DFT results

crystal	symmetry	system	method	remark	result
CdI2-type FeBr₂	P3̄m1	sheet, 3L	rev-vdW-DF2	-	N(E) within ~0.2 eV of E_F 0.939 states/eV per atom; spin polarization near the Fermi level -100 %; highest spin moment of any atom 3.452 μB
orthorhombic Ta₂NbCN₂	Amm2	(010) face, thickness t = 9.2 Å	GGA-PBE	-	N(E) within ~0.2 eV of E_F 0.489 states/eV per atom
orthorhombic TiVSi₄	Amm2	(010) face, thickness t = 5.2 Å	GGA-PBE	-	N(E) within ~0.2 eV of E_F 0.768 states/eV per atom
AuBe	P213	-	PBE+SOC	-	N(E) within ~0.2 eV of E_F 0.242 states/eV per atom
trigonal CoNiCu	P3m1	(112̄0) face, thickness t = 4.9 Å	GGA-PBEsol	-	N(E) within ~0.2 eV of E_F 1.161 states/eV per atom; spin polarization near the Fermi level -69.96 %; highest spin moment of any atom 1.851 μB
monoclinic TiW₄	C2/m	(100) face, thickness t = 6.4 Å	GGA-PBE	-	N(E) within ~0.2 eV of E_F 1.190 states/eV per atom
NbMnGe₄	-	(100) film, film thickness ca. 8 Å, Miller indices {001} in the underlying tetragonal lattice, Pb substitution at the outermost Ge positions	GGA-PBE	-	N(E) within ~0.2 eV of E_F 0.840 states/eV per atom; spin polarization near the Fermi level -17.62 %; highest spin moment of any atom 2.613 μB
trigonal CaInAl₂As	P3m1	(112̄0) face, thickness t = 6.6 Å	GGA-PBE	doubtful	N(E) within ~0.2 eV of E_F 0.490 states/eV per atom